Q: What does HSE12 give for MgTe [R-3m, no. 166]?
A: The theoretical VBM–CBM gap is 3.08 eV.
Measurements on MgTe (phase not stated) find a band gap of 3.6 eV.

Q: What does HSE06 give for the (100) surface of Sc2Mn2Ga2C [C2/m] (8.7 Å film)?
A: The theoretical VBM–CBM gap is 0.00 eV.

Q: What does HSE06 give for a (11-20)-oriented surface of Au₂ScMgSi₂ [P-6m2, no. 187] (8.4 Å thick layer)?
A: The theoretical VBM–CBM gap is 0.00 eV.

Q: What does r²SCAN+SOC give for half-Heusler RhHfAs [F-43m, no. 216]?
A: The theoretical VBM–CBM gap is 0.70 eV.